DFT results

Pb4S2SeTe (R3m), R3m order with 20% unlike pairs; DFT-HSE06; calculated band gap 0.92 eV